First-principles data

## Zr₂TiSe₃H₃I₃ in Cm
LDA results
remark: doubtful: it includes the strain energy of another functional's geometry
enthalpy of mixing ΔH_mix from the R3m end members ZrSeHI and TiSeHI: 9.917 meV atom⁻¹